yttrium scandium silicide YScSi (I4/mmm, No. 139) | SevenNet-l3i5 (machine-learned potential) | elastic modulus C$_{44}$: 27.07 GPa | Poisson's ratio from the Hill-averaged bulk and shear moduli: 0.322 | speed of sound (longitudinal, polycrystalline): 5.497 km/s | isotropic aggregate V$_{S}$: 2.820 km/s | elastic-constant Debye temperature T$_{D}$: 331.3 K
Cd3HgZnS5 (R3m) | PET-MAD-S 1.6 (machine-learned potential) | elastic modulus C$_{44}$: 14.33 GPa | Poisson's ratio from the Hill-averaged bulk and shear moduli: 0.377 | speed of sound (longitudinal, polycrystalline): 3.963 km/s | isotropic aggregate V$_{S}$: 1.758 km/s | elastic-constant Debye temperature T$_{D}$: 203.9 K
hafnium indium nitride Hf$_{6}$In$_{2}$N (P$\bar{3}$m1, No. 164) | PET-OMAD-S (machine-learned potential) | elastic modulus C$_{44}$: 53.00 GPa | Poisson's ratio from the Hill-averaged bulk and shear moduli: 0.304 | speed of sound (longitudinal, polycrystalline): 3.839 km/s | isotropic aggregate V$_{S}$: 2.038 km/s | elastic-constant Debye temperature T$_{D}$: 254.1 K
barium copper silicide BaCu$_{2}$Si (P6$_{3}$/mmc, No. 194) | MACE-MPA-0 (machine-learned potential) | elastic modulus C$_{44}$: 12.19 GPa | Poisson's ratio from the Hill-averaged bulk and shear moduli: 0.275
tantalum nickel germanide Ta$_{6}$NiGe$_{2}$ (P$\bar{6}$2m, No. 189) | PET-OMat-S (machine-learned potential) | elastic modulus C$_{44}$: 92.06 GPa | highest zone-center phonon frequency of the computed cell: 251.2 1/cm | Poisson's ratio from the Hill-averaged bulk and shear moduli: 0.315 | speed of sound (longitudinal, polycrystalline): 4.614 km/s | isotropic aggregate V$_{S}$: 2.396 km/s | elastic-constant Debye temperature T$_{D}$: 312.2 K
RhNi4Al5 (P4/mmm) | MACE-MPA-0 (machine-learned potential) | elastic modulus C$_{44}$: 112.6 GPa | Poisson's ratio from the Hill-averaged bulk and shear moduli: 0.307 | speed of sound (longitudinal, polycrystalline): 6.643 km/s | isotropic aggregate V$_{S}$: 3.505 km/s | elastic-constant Debye temperature T$_{D}$: 505.0 K
TlNO2 (P3121) | r²SCAN | elastic modulus C$_{44}$: 8.99 GPa | Poisson's ratio from the Hill-averaged bulk and shear moduli: 0.332 | speed of sound (longitudinal, polycrystalline): 2.528 km/s | isotropic aggregate V$_{S}$: 1.267 km/s | elastic-constant Debye temperature T$_{D}$: 166.8 K
zirconium iron antimonide ZrFeSb (P6$_{3}$mc, No. 186) | PET-OMat-S (machine-learned potential) | elastic modulus C$_{44}$: 67.67 GPa | Poisson's ratio from the Hill-averaged bulk and shear moduli: 0.288 | speed of sound (longitudinal, polycrystalline): 5.015 km/s | isotropic aggregate V$_{S}$: 2.735 km/s | elastic-constant Debye temperature T$_{D}$: 342.7 K
ordered CdSn$_{0.5}$Ge$_{0.5}$As$_{2}$ (I$\bar{4}$2m, No. 121) | PET-OMat-S (machine-learned potential) | elastic modulus C$_{44}$: 30.95 GPa | Poisson's ratio from the Hill-averaged bulk and shear moduli: 0.314 | speed of sound (longitudinal, polycrystalline): 3.809 km/s | isotropic aggregate V$_{S}$: 1.984 km/s | elastic-constant Debye temperature T$_{D}$: 217.6 K
Rh3BSn (I4/mcm) | PET-OMAD-S (machine-learned potential) | elastic modulus C$_{44}$: 42.28 GPa | Poisson's ratio from the Hill-averaged bulk and shear moduli: 0.371 | speed of sound (longitudinal, polycrystalline): 5.206 km/s | isotropic aggregate V$_{S}$: 2.354 km/s | elastic-constant Debye temperature T$_{D}$: 330.5 K
cesium silver tin chloride CsAgSnCl$_{6}$ (P312, No. 149) | MACE-MPA-0 (machine-learned potential) | elastic modulus C$_{44}$: 4.08 GPa | Poisson's ratio from the Hill-averaged bulk and shear moduli: 0.358 | speed of sound (longitudinal, polycrystalline): 2.207 km/s | isotropic aggregate V$_{S}$: 1.039 km/s | elastic-constant Debye temperature T$_{D}$: 104.9 K
francium silver tin fluoride FrAgSnF$_{6}$ (P312, No. 149) | GGA-PBEsol | elastic modulus C$_{44}$: 8.84 GPa | Poisson's ratio from the Hill-averaged bulk and shear moduli: 0.374 | speed of sound (longitudinal, polycrystalline): 2.489 km/s | isotropic aggregate V$_{S}$: 1.115 km/s | elastic-constant Debye temperature T$_{D}$: 133.3 K